Sc3InN4 [P4/mmm, no. 123], C atom occupying a N lattice site (C_N) (next to 1 In and 5 Sc), sublattice concentration 1/16; r2SCAN+rVV10; ΔE_sub: 4.1 eV
SnSi6C7 [R3m]; PET-OMat-S (machine-learned potential); enthalpy of formation: 0.0 eV/atom
MnFe, (101) film, thickness ≈ 8 Å, indexed as {111} in the underlying cubic cell, Pt substituted for the outermost Mn; PW91 (remark: doubtful: the cells may be in different spin or electronic states, so their differences needn't come from the stated change); magnetic moment per atom: 0.5 μ_B/atom
wolframite-type manganese(II) molybdate; vdW-DF-C09 (remark: not the ground state); largest on-site spin moment: 4.168 μ_B
MgCdI4 [C2/m, no. 12]; PBE+D3(BJ); cell parameter a: 15.47 angstrom; b: 4.183 angstrom; c lattice constant: 7.257 angstrom; volumetric mass density: 5.158 g cm⁻³; mean nearest-neighbor separation: 2.935 angstrom; β angle of the conventional unit cell: 118.0 °
Sc2AlN3 [I4/mmm]; MACE-MPA-0 (machine-learned potential); C44: 164.4 GPa
SrLuCuS3 [Cmcm, no. 63], neutral Cu vacancy defect (v_Cu), 36 atoms per supercell; PBEsol; average outward relaxation of the first-neighbor shell around the defect: 0.067 angstrom; maximum host-atom displacement Δr_max: 0.072 angstrom
K2Pb2PSb (11-20) [P3m1, no. 156], 8.9 Å slab; HSE06@PBE; EA: 3.1 eV
HfTi2N3 [P-3m1, no. 164]; PBEsol (remark: without LO-TO splitting); maximum zone-center phonon frequency (no LO-TO splitting): 579 1/cm
AlGaSb2 [P-4m2, no. 115]; PBEsol; Debye temperature from elastic wave velocities: 267.2 K
SnSi5C6 [P3m1, no. 156]; HSE06@PBE; calculated largest gap near EF: 1.793 eV; calculated HOMO-LUMO energy gap ΔEHL: 1.793 eV
CdZn2S3 (100) [I-4m2, no. 119], 3.9 Å slab; MACE-MPA-0 (machine-learned potential); surface energy: 0.3 J m-2
WZ gallium monoarsenide (10-10), 6.9 Å slab; rSCAN; EA: 3.9 eV; vs expt.: GaAs (cubic, F-43m): electron affinity 4.07 eV
HfZr (11-20) [P-6m2, no. 187], 9.5 Å slab; PBEsol; mean nearest-neighbor separation: 3.008 angstrom; vertical distance between the film's topmost and bottommost nuclei: 7.689 angstrom; closest atom–atom distance: 2.970 angstrom
rock-salt BaSe [Fm-3m]; r2SCAN; cell parameter a: 6.647 angstrom; volumetric mass density: 4.892 g cm⁻³; mean nearest-neighbor separation: 3.324 angstrom; closest atom–atom distance: 3.324 angstrom; vs expt.: a = 6.6 Å (cubic, 298 K), density 5.02 g/cm³ (cubic, 298 K)
elemental tin, (110) film, t ≈ 10 Å, outermost Sn atoms replaced with Si; PBEsol (remark: doubtful); DOS near EF (about ±0.2 eV): 0.655 states/eV per atom
Pt7Au [Fm-3m, no. 225], Pd atom occupying a Pt lattice site (Pd_Pt) (next to 2 Au and 10 Pt), Pd doping level: 14.3%; PBEsol (remark: doubtful); DOS near EF (about ±0.4 eV): 1.309 states/eV per atom
Zr2Ag [I4/mmm], (001) surface, 18.2 Å film; PBE; work function φ: 3.7 eV
wurtzite indium monoantimonide (11-20), 9.4 Å slab; PBE; mean nearest-neighbor separation: 2.847 angstrom; vertical distance between the film's topmost and bottommost nuclei: 7.557 angstrom; closest atom–atom distance: 2.832 angstrom
ZrSn3S8 [C2/m], sheet, 1 layer; rev-vdW-DF2; cleaving energy: 0.3 J m-2
GeBi2Se2Te2 [R3m], As substituting for Se (next to 6 Bi), 1 in 8; PBE (remark: doubtful: the k-points may have missed a band edge, or a crossing of bands); calculated largest gap near EF: 0.333 eV; calculated HOMO-LUMO energy gap ΔEHL: 0.000 eV
cubic cesium hexabromostannate(IV); HSE06; calculated largest gap near EF: 2.446 eV; calculated HOMO-LUMO energy gap ΔEHL: 2.418 eV
zirconium(IV) oxide, (100) film, t ≈ 9 Å, outermost Zr atoms replaced with Hf; PBE; EA: 2.0 eV
2H-molybdenum(IV) selenide [P63/mmc, no. 194], Sb atom occupying a Mo lattice site (Sb_Mo), sublattice concentration 1/8; PET-OMat-S+D3(BJ) (machine-learned potential); ΔE_sub: 4.4 eV